crystal; case; method; remark; result
gaseous TiMeF; name: fluoro(methyl)titanium; ωB97M-V//ωB97X-D3(BJ); -; ground-state multiplicity 3
gaseous CH2Ph⁺; cation of: benzyl radical; ωB97M-V//ωB97X-D3(BJ); -; ground-state multiplicity 1
gaseous BMeBr⁻; anion of: bromo(methyl)boron; ωB97M-V//ωB97X-D3(BJ); -; ground-state multiplicity 1
gaseous Fe(CO)4(NCMe); NCMe: acetonitrile; ωB97M-V//PBE0-D3(BJ); -; spin multiplicity of the ground state 1
gaseous MoOF⁻; anion of: fluorooxomolybdenum; ωB97M-V//ωB97X-D3(BJ); -; ground-state multiplicity 3
gaseous HfCp2⁻; anion of: bis(cyclopentadienyl)hafnium; ωB97M-V//ωB97X-D3(BJ); more diffuse functions might bind the anion more; ground-state multiplicity 4
gaseous Bi(SH)⁻; anion of: (sulfanyl)bismuth; ωB97M-V//ωB97X-D3(BJ); -; ground-state multiplicity 2
gaseous AuI⁺; cation of: gold monoiodide; ωB97M-V//ωB97X-D3(BJ); -; ground-state multiplicity 2
gaseous MoSF⁺; cation of: fluorosulfidomolybdenum; ωB97M-V//ωB97X-D3(BJ); -; ground-state multiplicity 3
gaseous P(NH2)⁺; cation of: amidophosphorus; ωB97M-V//ωB97X-D3(BJ); -; ground-state multiplicity 2
gaseous FeF(CO)⁻; anion of: carbonylfluoroiron; ωB97M-V//ωB97X-D3(BJ); spin-contaminated; ground-state multiplicity 3
gaseous W(CO)(PH3)⁻; anion of: carbonyl(phosphine)tungsten; ωB97M-V//ωB97X-D3(BJ); spin-contaminated; ground-state multiplicity 2
gaseous RuI2⁻; anion of: ruthenium diiodide; ωB97M-V//ωB97X-D3(BJ); -; ground-state multiplicity 4
gaseous MoCl(NMe2)4; -; ωB97M-V//PBE0-D3(BJ); -; spin multiplicity of the ground state 2
gaseous NbO; name: niobium monoxide; ωB97M-V//ωB97X-D3(BJ); -; ground-state multiplicity 4
gaseous IrCp(NH3)⁻; rearranged, anion of: ammine(cyclopentadienyl)iridium; ωB97M-V//ωB97X-D3(BJ); -; ground-state multiplicity 2
gaseous WBr2; name: tungsten dibromide; ωB97M-V//ωB97X-D3(BJ); -; ground-state multiplicity 5
gaseous RhO; name: rhodium monoxide; ωB97M-V//ωB97X-D3(BJ); -; ground-state multiplicity 4
gaseous PtBr4⁻; anion of: platinum tetrabromide; ωB97M-V//ωB97X-D3(BJ); -; ground-state multiplicity 2
gaseous Rh(NMe2)⁺; cation of: (dimethylamido)rhodium; ωB97M-V//ωB97X-D3(BJ); a ground state's spin is unsure; ground-state multiplicity 4
gaseous W(OH)3; name: trihydroxotungsten; ωB97M-V//ωB97X-D3(BJ); a ground state's spin is unsure; ground-state multiplicity 4
gaseous RhOI⁺; cation of: iodooxorhodium; ωB97M-V//ωB97X-D3(BJ); a ground state's spin is unsure; ground-state multiplicity 4
gaseous Ni(OH)(acac)⁺; cation of: (acetylacetonato)(hydroxo)nickel; ωB97M-V//ωB97X-D3(BJ); "a ground state's spin is unsure; spin-contaminated"; ground-state multiplicity 2
gaseous Pt(MeCp)(CH2)(CH3)2; -; ωB97M-V//ωB97X-D3(BJ); -; ground-state multiplicity 2